Computed values

- Si0.5Ge0.5(100)-2×1 passivated with one hydrogen atom per dimer atom, recoil ejection of GeH from the surface, kick 50° from the outward normal at a random open azimuth to the group GeH as a whole, which has 2 Ge-Ge and 1 Ge-Si bonds to the surface and whose Ge lies 1.45 Å below the highest atom, 1.22 nm² cell at 0 K, one trajectory after a recoil of 9.039 eV: r2SCAN molecular dynamics GeH displacement along the outward normal at t = 205.89 fs 3.50 Å, GeH displacement along the outward normal at t = 269.44 fs 4.00 Å, GeH displacement along the outward normal at t = 344.25 fs 4.51 Å